DFT results

r2SCAN+rVV10 run on SiH3(NMe2) adsorbed on AlN(0001), with OH on three in four of the top Al atoms and H2O on the rest, 1.00 intact molecules per nm² (remark: the slab has an unscreened polarization field; the surface is metastable, as it has a lower form; at best metastable, as a reacted form is lower in r2SCAN+rVV10) finished: shortest H···N hydrogen-bond distance (surface O-H donor) = 1.52 angstrom, maximum adsorption-induced Si–N bond length change = 0.051 angstrom, maximum adsorption-induced C–N bond length change = 0.024 angstrom, maximum adsorption-induced Si–H bond length change = -0.021 angstrom
r2SCAN+rVV10 run on SiMe3(NHSiMe3) adsorbed on fluorinated anatase TiO2(101), with 5.2 terminal F and 5.2 bridging F per nm², 0.86 intact molecules per nm² (remark: the gap nearly closes, so it's sensitive to the cell and method) finished: length of the shortest N-H···F H-bond, measured from the adsorbate H atom to the acceptor = 2.02 angstrom, maximum adsorption-induced Si–N bond length change = 0.013 angstrom